Calculated properties

## Zr5HfC5 in P-1, no. 2, neutral N in an interstitial position (N_{i}), 33-atom supercell, referenced to the pure elements
HSE06 results
remark: doubtful: it includes the strain energy of another functional's geometry
defect formation energy: -4.42 eV

## IrFeYSi2 in I-4m2, no. 119, Mn atom occupying a Fe lattice site (Mn_{Fe}), site fraction 1/5
r2SCAN results
D(E) averaged from about 0.4 eV below to about 0.4 eV above EF: 0.433 states/eV per atom
DOS spin polarization near EF: 0.30 %
cell spin magnetic moment: 2.444 μ_B
largest local spin magnetic moment μ_spin: 3.197 μ_B

## MnTeMoO6 in P21212, no. 18, isolated sheet, 2 ML
HSE03 results
remark: not the ground state
largest local spin magnetic moment μ_spin: 4.394 μ_B

## (10-10) Mo5Ta surface in P-3m1, no. 164, 7.7 Å thick layer
HSE06 results
work function: 4.18 eV

## Y2Hf2N3 in C2/m, (010) surface, 8.4 Å film
HISS results
D(E) averaged from about 0.2 eV below to about 0.2 eV above EF: 0.383 states/eV per atom

## GaIr3La2 in R-3m, no. 166, neutral Ga on the Ir site (Ga_{Ir}), 24-atom supercell, referenced to the pure elements
HSE06 results
remark: doubtful: it includes the strain energy of another functional's geometry
defect formation energy: 0.69 eV

## Zn3AuSr2 in Fmmm, no. 69, neutral vacancy on the Zn sublattice (V_{Zn}) (site 1 of 2), calculated in a cell of 36 atoms
r2SCAN results
mean outward displacement of first-shell atoms from the defect site: 0.104 angstrom
largest host-atom relaxation distance: 0.131 angstrom

## V2TiHf2N5 in R3m, no. 160, C atom occupying a N lattice site (C_{N}) (site 1 of 5), site fraction 1/20
PBEsol results
a-axis lattice constant: 3.059 angstrom
unit cell dimension c: 36.67 angstrom
average of the 6 shortest interatomic distances from the doping site: 2.170 angstrom
volume change per atom: 0.663 %

## CaMgCu in P31m, Fe substituting for Cu (next to 3 Ca and 6 Mg), 1 in 18
PBEsol results
ΔE_sub: 1.36 eV

## hexagonal La2O2S in P-3m1
HSE06@PBE results
computed minimum direct energy gap: 4.782 eV

## KAgF6 in R-3m
SevenNet-l3i5+D3(BJ) (machine-learned potential) results
GH: 8.56 GPa
Young's modulus (Voigt–Reuss–Hill average): 23.18 GPa
c11: 42.97 GPa
c12: 25.41 GPa
c13: 15.25 GPa
c33: 40.86 GPa

## V2NbTaN4 in P-6m2, no. 187, Ru atom occupying a Ta lattice site (Ru_{Ta}), site fraction 1/4
SCAN+rVV10 results
D(E) averaged from about 0.4 eV below to about 0.4 eV above EF: 0.341 states/eV per atom

## cubic Hf3N4
PBE0 results
computed largest Eg near the Fermi energy: 2.658 eV
computed occupied-unoccupied gap: 2.658 eV
observed: band gap = 1.8 eV (cubic Th3P4 type, nearly direct; spectroscopy combined with theory, soft X-ray spectroscopy)

## HfSr2S4 in Pbam, no. 55
PBEsol results
formation enthalpy: -1.95 eV per atom

## (001) CoNbGe surface in Pnma, no. 62, 3.5 Å thick layer
SevenNet-l3i5 (machine-learned potential) results
surface formation energy: 1.93 J m-2

## WNb6C2N5 in P1, no. 1
LDA results
D(E) averaged from about 0.4 eV below to about 0.4 eV above EF: 0.310 states/eV per atom